Calculated properties

compound & case & functional & remark & initial-state In 1s core-level binding energy shift relative to the In average in the defect-free film [eV] & ΔE$_{B}$(In 1s, initial state) with respect to the same site in the defect-free cell [eV] \\
\hline
a-InGaZnO$_{4}$ (cooling rate 270 K/ps) & In atom (bonded to 5 O; 3.29 Å from the defect) at interstitial H (charge -1; as a hydroxyl; nearest metals Zn at 2.4 Å, Zn at 2.5 Å, Ga at 2.5 Å, Zn at 2.9 Å and Zn at 3.1 Å) & r2SCAN & not checked against measurements; a learned potential made the glass; metals trap two of the electrons, and in HSE06 such forms are almost never as stable as charge +1; without the cell's charged background, about 0.2 eV higher per unit of positive charge; with the core hole its sign may differ & -0.19 & 0.05 \\